DFT results

Calculations on a Zn atom (bonded to 4 O; 1.99 Å from the defect) at an O vacancy (charge +2; the missing O was bonded to 1 In and 3 Zn; nearest metals Zn at 2.0 Å, Zn at 2.2 Å, In at 2.4 Å, Zn at 2.7 Å and Zn at 3.3 Å) in amorphous In-Zn-O with In:Zn = 1:2 with r2SCAN (remark: not checked against measurements; a learned potential made the glass; includes a lasting rearrangement of the glass; without the cell's charged background, about 0.2 eV higher per unit of positive charge; with the core hole its sign may differ) yield an initial-state Zn 1s core-level binding energy shift relative to the Zn average in the defect-free film of 0.59 eV and an initial-state chemical shift of the Zn 1s XPS binding energy from the same atom's defect-free value of 0.46 eV.